Computed values

crystal, space group, functional, G [GPa], tensile modulus [GPa]
YTa3N6, P21/m, r2SCAN meta-GGA, 121, 310
ZnAg₂SiS₄, "I-4, #82", r2SCAN meta-GGA, 19, 52
yttrium magnesium sulfide (Y₄MgS₂), "Cmcm, #63", r2SCAN meta-GGA, 35, 88
yttrium gallium nitride (Y₃GaN₂), "P6₃/mmc, #194", r2SCAN meta-GGA, 75, 183
zirconium lead carbide (Zr₃PbC), "Cmcm, #63", r2SCAN+rVV10, 73, 183
beta1-ZnNi, -, r2SCAN meta-GGA, 70, 186
Sr7Mg16GaO24, Fmm2, r2SCAN meta-GGA, 66, 167
CeIrZn₂ intermetallic, "Cmcm, #63", r2SCAN meta-GGA, 42, 112
potassium nickel oxide (K₂NiO₂), "I4/mmm, #139", r2SCAN+U, 16, 42
Sr₂Ge₂Bi, "Cmmm, #65", r2SCAN meta-GGA, 17, 44
MgCdO2, P3m1, r2SCAN meta-GGA, 31, 84
Fe3Ni, Cmmm, r2SCAN meta-GGA, 52, 144